r2SCAN on r2SCAN+rVV10 geometries predicts that a surface Ta atom (bonded to 10 Ta, and to Cl and Al of the adsorbate; level with the adsorbate-free surface's top heavy atom) beside reacted AlMe2Cl (split into C2H5Al (on Ta), H (on Ta) and Cl (on Ta)) on clean Ta(110) (adsorbed at a surface density of 0.81 × 10¹⁴ per cm²) (remark: other products may be lower) has a Bader effective charge of tantalum in the ground state of 0.12 e and a Ta Bader charge (core-hole state, incl. hole charge) of -0.61 e.
r2SCAN gives Ta on W's site next to a vacancy of Se in 2H-WSe2 [P63/mmc] (2H polytype, at the measured lattice, charge -1, atom: Ta with 5 Se at 2.54 to 2.57 Å and 2 W at 3.09 Å, part of the defect) a ground-state partial charge on tantalum from Bader analysis of 1.39 e.